{"compound": "shandite Co₃Sn₂S₂", "system": "-3% biaxial strain in the (11-20) plane, other dimensions held", "method": "PET-OMat-S (machine-learned potential)", "energy difference ΔE with respect to the unstrained lattice [meV/atom]": 24.22, "mean in-plane normal stress in the tension-positive convention [GPa]": -8.965}
{"compound": "ordered Hf₀.₅Zr₀.₅O₂", "space_group": "P4̄m2", "system": "-1.5% biaxial strain in the (001) plane", "method": "DFT-LDA", "computed minimum direct band gap [eV]": 4.457}